DFT results

## Si, oxygen–platinum complex (O_i–Pt_Si), charge +1, spin 1/2, about Cs symmetry, nucleus: Pt with 4 Si at 2.33 to 2.37 Å, part of the defect and with the most spin
r2SCAN on HSE06 geometries results
remark: transition-metal guests' couplings missed their lab check; probably depends on the cell's size; the orbital term is left out, and may be large; in a test radical the isotropic part was over 25% off the all-electron value
axial ¹⁹⁵Pt hyperfine coupling b (A∥ = a + 2b): 168 MHz

## α-quartz SiO2 in P3221, interstitial platinum atom (Pt_i), charge +1, spin 1/2, about C2 symmetry, nucleus: Pt with 2 O at 2.05 Å, part of the defect and with the most spin
DD-PBE0 on HSE06 geometries results
remark: transition-metal guests' couplings missed their lab check; the orbital term is left out, and may be large
axial ¹⁹⁵Pt hyperfine coupling b (A∥ = a + 2b): 347 MHz

## beta-Si3N4 in P63/m, interstitial platinum atom (Pt_i), charge -1, spin 1/2, about C3h symmetry, nucleus: Pt with 9 N at 2.55 to 2.93 Å and 3 Si at 2.58 Å, part of the defect and with the most spin
r2SCAN on HSE06 geometries results
remark: transition-metal guests' couplings missed their lab check; this charge is never the stable one; the orbital term is left out, and may be large; in a test radical the isotropic part was over 25% off the all-electron value
axial ¹⁹⁵Pt hyperfine coupling b (A∥ = a + 2b): 18.9 MHz